Calculated properties

gaseous GaMe(OH2), name: aqua(methyl)gallium by G0W0@ωB97X-D3(BJ)//ωB97X-D3(BJ) (remark: not checked against measurements) => ionization energy of occupied level 8, counted from the highest, degenerate levels grouped 25.1 eV, ionization energy of occupied level 9, counted from the highest, degenerate levels grouped 33.3 eV